1. CaPo [Fm-3m]: r²SCAN+rVV10 average volume per atom 34.4 A^3/atom